Simulation summary

- Ga6Se5S in #8, isolated sheet, 1 layer: GLLB-SC calculated min. direct gap 3.449 eV
- MgAuBiTe3 in #11, Cd_{Mg}, 1 in 4: PBEsol ΔE_sub 0.88 eV
- La5AgSn2 in #139, La_{Ag} (q = 0), 32-atom cell: HISS D(E) averaged from about 0.4 eV below to about 0.4 eV above E_F 0.826 states/eV per atom
- ScNi4Cu in F-43m, neutral Sc vacancy, 24-atom cell: HSE12 D(E) averaged from about 0.4 eV below to about 0.4 eV above E_F 0.541 states/eV per atom
- NiSn2 in #62, (0 1 0) slab, 4.0 Å film: HSE06 (remark: doubtful: it includes the strain energy of another functional's geometry) surface formation energy 0.87 J/m²
- VRuCoGa in #99, (1 1 0) slab, 6.3 Å film: rev-vdW-DF2 (remark: doubtful: it includes the strain energy of another functional's geometry) surface formation energy 1.99 J/m²
- Sc2In3Ga3N8 in #8, V_{In} (q = 0) (site 2 of 3), 32-atom cell: PBEsol (remark: doubtful) calculated largest energy gap near the Fermi level 0.262 eV
- Zr2S3Te in #12, V_{S} (q = 0) (site 1 of 3), 36-atom cell: rVV10 D(E) averaged from about 0.4 eV below to about 0.4 eV above E_F 0.360 states/eV per atom
- Hf2In5 in #127, (1 0 0) slab, 5.1 Å film: HSE06 (remark: doubtful: it includes the strain energy of another functional's geometry) surface formation energy 1.03 J/m²
- SrSeO4 in P21/c, (001) surface, 3.5 Å film: HSE06 ionisation energy 8.32 eV
- Ti7Co3 in P63mc, neutral Ti-on-Co antisite, 40-atom cell, Ti-rich: PBEsol formation energy E_f 0.95 eV
- Ca4Au3Sb in #139, Sb_{Au} (q = 0) (8-fold site), 32-atom cell, from the pure elements: PBEsol formation energy E_f -0.64 eV
- Y2Rh3Si in R-3m, neutral B interstitial, 24-atom cell: r2SCAN D(E) averaged from about 0.4 eV below to about 0.4 eV above E_F 0.444 states/eV per atom
- MgGa6Al in #123: r2SCAN D(E) averaged from about 0.4 eV below to about 0.4 eV above E_F 0.350 states/eV per atom
- α-CV2, (0 0 1) slab, 12.5 Å film: r2SCAN ⟨d_NN⟩ 1.983 Å, slab thickness d between the centres of the outermost atoms 10.96 Å, minimum interatomic distance 1.948 Å
- Mg3CdZn2Se6 in #8, V_{Mg} (q = 0) (site 3 of 3), 36-atom cell, from the pure elements: PBEsol+D3(BJ) (remark: doubtful: it includes the strain energy of another functional's geometry) formation energy E_f 5.15 eV
- Ti3Nb2C4 in #12, (0 0 1) slab, 13.1 Å film: PET-OMat-S (machine-learned potential) surface formation energy 1.93 J/m²
- Ge3Si3C4 in #44, Ga_{Ge} (site 1 of 3), 1 in 15: HSE06 ΔE_sub -0.98 eV
- Mn2Zn5Ga in #55, In_{Ga}, 1 in 4: PBEsol length of lattice vector a 5.351 Å, lattice parameter b 10.70 Å, unit cell dimension c 3.737 Å, average bond length at the dopant site (12 nearest neighbors) 2.726 Å, ΔV_atom/V_atom 1.833 %
- Pd4AuZn5 in #123, (1 1 0) slab, 4.1 Å film: HSE06 calculated bandgap energy 0.00 eV
- Mg2Zn3SSe4 in #160, (11-20) slab, 6.0 Å film: HSE06 calculated bandgap energy 3.27 eV
- Fe2Rh3Cu in #164: HSE06 D(E) averaged from about 0.4 eV below to about 0.4 eV above E_F 0.370 states/eV per atom, DOS spin polarization near E_F -50.83 %, max. atomic spin moment m_s 3.634 μ_B
- ScInN2 in #51, (1 0 0) slab, 11.3 Å film: LAK (remark: doubtful: it includes the strain energy of another functional's geometry) surface formation energy 2.18 J/m²
- Sr5S4Se in #12, As_{S} (site 2 of 2), 1 in 12: TASK net spin magnetization integrated over the cell 0.975 μ_B, max. atomic spin moment m_s 0.375 μ_B